When TiTa₅C₃ (110) (C2/m) (terminated by Ta over Ta, 2 C, Ta, Ta and Ti) is calculated with r²SCAN, the E_vac − EF is 3.94 eV.